Simulation summary

InGaSeTe (Fmmm)
functional: PET-OMAD-S (machine-learned potential)
lowest Γ-point phonon frequency excluding acoustic modes (imaginary reported as negative): -30.67 1/cm

Mg3Zn2S3Se2 (Cm)
functional: PBEsol
cell volume per atom: 22.5 Å³/atom